When a (11-20) slab of Ti4C2PSe [#187] (8.0 Å thick) is calculated with r2SCAN+SOC (remark: doubtful: it includes the strain energy of another functional's geometry), the surface energy per unit area is 2.12 J/m². We ran PET-MAD-S 1.6 (machine-learned potential) on a neutral vacancy on the carbon sublattice in Ta2W4CN5 [#156] (48-atom host supercell, chemical potentials taken from the elemental phases) and found that its defect formation energy is 1.09 eV. When a (110)-oriented film of TiCoNiCu (approximately 8 Å thick, with Ag on the outermost Cu sites) is calculated with DFT (r2SCAN), the total magnetic moment per atom is 0.17 Bohr magnetons per atom. When a (010) slab of BaCuSn [#12] (4.4 Å thick) is calculated with DFT (PBEsol), the work function is 2.57 eV. We ran DFT (r2SCAN) on La2Cu6P3 [#189] and found that its cell volume per atom is 16.4 Å³/atom. When a manganese atom occupying an iron lattice site (next to 8 Fe) in Fe5Si3 [#229] (dopant: Mn, 10%) is calculated with MS-B86bl, the electronic density of states near the Fermi level (within about 0.4 eV) is 0.418 states/eV per atom, the near-EF spin polarization is 75.71 %, the net spin magnetization integrated over the cell is 7 Bohr magnetons and the largest single-site spin moment (m_max) is 2.774 Bohr magnetons. We ran DFT (r2SCAN) on a tellurium atom occupying a copper lattice site in stannite Cu2ZnGeSe4 (1 in every 10 substituted) and found that its lattice constant a is 5.593 Å, its lattice parameter c is 11.42 Å, its average distance from the impurity site to the 4 nearest atoms is 2.848 Å and its ΔV_atom/V_atom is 2.585 %. We ran DFT (r2SCAN) on a (110)-oriented film of Ir5CoAl4 (approximately 8 Å thick, with Rh on the outermost Co sites) and found that its total magnetic moment per atom is 0.18 Bohr magnetons per atom. When an iodine atom occupying a tellurium lattice site (site 2 of 3) in WMo3Se5Te3 [#6] (1 in every 6 substituted) is calculated with vdW-DF2, the theoretical widest DOS gap near the Fermi level EF is 0.480 eV and the theoretical HOMO-LUMO energy gap ΔEHL is 0.000 eV. We ran DFT (PBEsol) on the (010) surface of CaAl2O4 [P21/m] (3.8 Å film) and found that its surface energy per unit area is 0.96 J/m². We ran rVV10 on NbVI6 [#162] (remark: doubtful: the moment doesn't fit the electron count, so bands are partly filled on this k-mesh) and found that its electronic density of states near the Fermi level (within about 0.4 eV) is 0.678 states/eV per atom, its near-EF spin polarization is 60.58 % and its largest single-site spin moment (m_max) is 2.207 Bohr magnetons. When a neutral vacancy on the indium sublattice (next to 6 As) in In3As2Sb [#164] (calculated in a cell of 24 atoms) is calculated with DFT (PBEsol), the average nearest-neighbor outward relaxation at the defect site is 0.071 Å and the maximum atomic displacement in the host lattice is 0.291 Å. We ran DSH on As substituting for S in In2S2Te [I41md] (1 in 12) and found that its theoretical widest DOS gap near the Fermi level EF is 1.864 eV and its theoretical HOMO-LUMO energy gap ΔEHL is 0.000 eV. When an antimony atom occupying a selenium lattice site in TeOSe [#11] (1 in every 8 substituted) is calculated with rVV10, the net spin magnetization integrated over the cell is 1 Bohr magnetons and the largest single-site spin moment (m_max) is 0.341 Bohr magnetons. When a gold atom occupying an indium lattice site (site 2 of 2) in epsilon-InSe [#187] (1 in every 16 substituted) is calculated with DFT (PBEsol), the theoretical HOMO-LUMO energy gap ΔEHL is 0.000 eV. When ScRh3B [#221] is calculated with DFT (r2SCAN), the lattice constant a is 4.092 Å. As measured, it has a = 4.078 Å (antiperovskite).